Calculated properties

## orthorhombic CrRh₂ [Cmcm], (010) surface plane, d_slab = 20.5 Å
r2SCAN results
work function: 4.96 eV